Computed values

Calculations on V_O with added F near the a-SiO2/a-InGaZnO4 interface (a-InGaZnO4 side of interface 1, d = 3.3 Å) with r²SCAN (remark: one site in one model; includes a wider rearrangement of the stack; a lower structure may be missing; not checked against measurements) yield a binding energy (positive if bound) relative to interstitial F 5.1 Å into the amorphous InGaZnO4 (Fermi level at the VBM of amorphous InGaZnO4) of 0.39 eV, a binding energy (positive if bound) relative to interstitial F 5.1 Å into the amorphous InGaZnO4 (Fermi level at mid-gap of amorphous InGaZnO4) of 1.42 eV and a binding energy (positive if bound) relative to interstitial F 5.1 Å into the amorphous InGaZnO4 (Fermi level at the CBM of amorphous InGaZnO4) of 1.42 eV.